At the DFT (r2SCAN) level, Ba replacing Ca in Ca2Cu3O5 in Cmmm (site fraction 1/8) shows a length of lattice vector a of 3.866 Å, a lattice parameter b of 19.16 Å, a unit-cell edge length c of 3.279 Å, an average distance from the dopant site to its 8 nearest neighbors of 2.683 Å and a relative variation of the volume per atom of 3.568 %.

According to EV93, the (001) surface plane of Rh2AsSb in P2_1/c (5.8 Å thick film) has a calculated bandgap of 0.0 eV.

According to DFT (r2SCAN), Ga3AlSb3As in Amm2 has a ΔE_mix vs. Amm2 Ga3AlSb4 and Amm2 Ga3AlAs4 of 41.53 meV per atom.

According to rMS-RPBEl, a neutral F interstitial in BiGaSe3 in P-1 (30-atom cell) has a calculated largest gap near E_F of 0.837 eV and a calculated electronic gap between occupied and empty levels of 0.000 eV.

At the DFT (r2SCAN) level, the (11-20) surface plane of Nb4InC2Bi in P-6m2 (6.5 Å thick film) shows an E_vac − E_F of 3.8 eV.

At the rMS-RPBEl level, neutral In on the Ni site in InNiSn in F-43m (24-atom supercell, elemental reference states) shows a defect formation energy of 1.9 eV.

At the DFT (PBEsol) level, a thin (100)-oriented layer of ScIn4N5 (parent-cubic {310} orientation, thickness of about 7 Å, with replacement of the outermost indium by yttrium) shows an ionization potential (IP) of 3.4 eV.

At the hybrid DFT (HSE06) level, a neutral Zr-on-Pt antisite in Zr2PtPdCu2In2 in P-4m2 (32-atom cell) shows a near-Fermi-level density of states (DOS, window half-width ≈ 0.4 eV) of 0.428 states/eV per atom.

At the DFT (PBEsol) level, Li4AgCu in Amm2 shows a near-Fermi-level density of states (DOS, window half-width ≈ 0.4 eV) of 0.347 states/eV per atom.

According to WC, SrIn5 in Cmmm has a near-Fermi-level density of states (DOS, window half-width ≈ 0.2 eV) of 0.394 states/eV per atom.

According to PBEsol+DMFT, a neutral Cu vacancy (4-fold site) in Mn3Cu3Se8 in R-3m (supercell size: 28 atoms) has a largest local d moment surviving at long times in the paramagnet of 3.329 μB and a largest unscreened (instantaneous) d-shell local moment of 3.544 μB.

According to DFT (r2SCAN), Re replacing Ru (next to 5 As and 1 P) in Ru2As3P in Pm (site fraction 1/8) has a total spin magnetic moment of the cell of 1 μB and a maximum local spin moment of 0.561 μB.